amorphous SrTiO3, reaction Sr-O + H2 → Sr-H + H-O of one molecule with one Sr-O bond, at one 2.59 Å bond picked as typical, with the attacked Sr bonded to 7 O, and the leaving O to 1 Ti and 3 Sr at angles of 89°, 97° and 110° to the bond, before the molecule comes by r2SCAN+rVV10 (remark: a learned potential made the glass) -> net atomic charge on the attacked Sr (Bader) 1.63 e, Bader charge of the leaving oxygen -1.30 e